DFT results

At the rSCAN level, Sc2Si3 (space group Fdd2) (remark: doubtful: it includes the strain energy of another functional's geometry) shows a formation energy of -0.63 eV atom⁻¹. According to LDA, Al4Te2SeS (space group R3m) has a V/N of 25.9 Å3/atom.